compound	symmetry	system	functional	mean of the two principal surface stresses (tension positive) [N/m]
Li8PtO6	R-3, rhombohedral	(10-11) face, Li-terminated, with O beneath	r²SCAN	1.1
Ba2RhN2	I4/mmm, tetragonal	(001) face, BaN-terminated, with Rh beneath	r²SCAN	1.9
MgZrZn3	Cmcm, orthorhombic	(021) face, terminated by half a layer of Zn, with Mg beneath	r²SCAN	0.9
Ni2RhS4	Imma, orthorhombic	(101) face, terminated by half a layer of Ni, with Ni and 3 S beneath	r²SCAN	-0.4